Computed values

r2SCAN molecular dynamics predicts that the recoil ejection of In from the surface of (110) face of In0.5Ga0.5As with no adsorbed species (25° off-normal (outward) kick at a random open azimuth on the In atom 0.71 Å under the highest atom, 3-fold In-As bonded to the surface, 1.46 nm² surface cell at 0 K) (remark: not checked against measurements; a weaker kick sends it skimming sideways, and might free it in the end; from the kinematics of one elastic head-on hit from behind, so not a sputtering threshold) has a minimum He projectile energy E_min for the threshold recoil of 47.1 eV, a minimum Ne projectile energy E_min for the threshold recoil of 12.1 eV, a minimum Ar projectile energy E_min for the threshold recoil of 8.01 eV, a minimum Kr projectile energy E_min for the threshold recoil of 6.29 eV, a minimum Xe projectile energy E_min for the threshold recoil of 6.16 eV and an electron beam energy at the knock-on threshold of 257 keV.

r2SCAN molecular dynamics predicts that the recoil ejection of O from the surface of reconstructed (001) facet of bare monoclinic ZrO2 (momentum imparted along the outward normal to O lying 1.62 Å below the uppermost atom and held to the surface by 3 O-Zr bonds, 1.07 nm² surface cell at 0 K) (remark: not checked against measurements; from the kinematics of one elastic head-on hit from behind, so not a sputtering threshold) has a minimum He projectile energy E_min for the threshold recoil of 18.9 eV, a minimum Ne projectile energy E_min for the threshold recoil of 12.3 eV, a minimum Ar projectile energy E_min for the threshold recoil of 14.8 eV, a minimum Kr projectile energy E_min for the threshold recoil of 22.5 eV, a minimum Xe projectile energy E_min for the threshold recoil of 31.3 eV and an electron beam energy at the knock-on threshold of 81.8 keV.

r2SCAN molecular dynamics gives the recoil ejection of Mo from the surface of clean Mo(110) surface after addition of 4.8 N/nm² (out-of-plane outward kick to Mo, surface bonds 10 Mo-Mo and 2 Mo-N, 0.94 Å below the highest atom, 0.84 nm² cell, T 0 K) (remark: this method missed its lab check on differences between elements' cohesive energies; it probably has to squeeze past another atom; from the kinematics of one elastic head-on hit from behind, so not a sputtering threshold) a minimum He projectile energy E_min for the threshold recoil of 66.2 eV, a minimum Ne projectile energy E_min for the threshold recoil of 17.7 eV, a minimum Ar projectile energy E_min for the threshold recoil of 12.3 eV, a minimum Kr projectile energy E_min for the threshold recoil of 10.2 eV, a minimum Xe projectile energy E_min for the threshold recoil of 10.4 eV and an electron beam energy at the knock-on threshold of 335 keV.

r2SCAN molecular dynamics gives the recoil ejection of F from the surface of Si(110), with one H on each top Si atom, then modified (H replaced by F: 4.8 per nm²) (kick along the outward normal to the F atom, which has 1 F-Si bond to the surface and lies 0.01 Å below the highest atom, 1.25 nm² cell at 0 K) (remark: this method missed its lab check on differences between elements' cohesive energies; from the kinematics of one elastic head-on hit from behind, so not a sputtering threshold) a minimum He projectile energy E_min for the threshold recoil of 12.2 eV, a minimum Ne projectile energy E_min for the threshold recoil of 7.02 eV, a minimum Ar projectile energy E_min for the threshold recoil of 8.03 eV, a minimum Kr projectile energy E_min for the threshold recoil of 11.6 eV, a minimum Xe projectile energy E_min for the threshold recoil of 15.9 eV and an electron beam energy at the knock-on threshold of 57.5 keV.